ferroelectric Pca2_1 HfO2(001) film sandwiched between Mo(110) electrodes under short-circuit conditions, 8 cation planes thick, bcc Mo strained to fit the film, abrupt single-domain model, polarization counted from cubic fluorite, with 1/2 O added and 1/2 H added for each outermost cation at its top interface, polarized toward the top interface; LDA on r²SCAN+rVV10 geometries (remark: not checked against measurements; includes any change in the interface's reconstruction); ΔEOH relative to the stoichiometric interface, O2 and H2 references at 0 K, uncorrected: -5.20 eV per OH added